TaMo4Se10 (P1), at 4.5 GPa | r2SCAN+D3(BJ) | longest distance from Ta to its first shell of neighbours 2.550 Å | change in volume -7.250 %
AlSc₆Zn₅ (Cmmm, orthorhombic) | r²SCAN | lattice constant a 4.718 Å | lattice constant b 14.18 Å | lattice constant c 6.701 Å | density 4.620 g/cm³ | mean distance to the nearest neighbour 2.876 Å
ORb₂ (Fm3̄m, cubic), same cell size and shape as K₂O | PBEsol+SOC | theoretical smallest direct gap 2.688 eV
Co₄Cr₃Fe (I4/mmm, tetragonal), ε_biax = -1.5% in the (001) plane | PBEsol (remark: doubtful) | density of states within about 0.4 eV of the Fermi level 1.113 states/eV per atom | largest spin moment on one atom 1.485 μB | energy relative to the unstrained cell 5.683 meV/atom | mean in-plane stress, positive in tension -5.809 GPa | spin polarisation near the Fermi level -0.97 %
CaNiO₂ (P4/mmm, tetragonal), at 8 gigapascals | LDA | density of states within about 0.2 eV of the Fermi level 0.660 states/eV per atom
YScN2 (C2/m) | LDA | energy relative to the C2 order -0.217 meV/atom
C₆Cl₂N₄S₂ (P2₁/c, monoclinic), at 6 gigapascals | HSE06+D3 | theoretical smallest direct gap 1.758 eV
3R-AgInO₂ | HSE12s | theoretical band gap 1.9 eV; vs lab value: band gap = 2.0 eV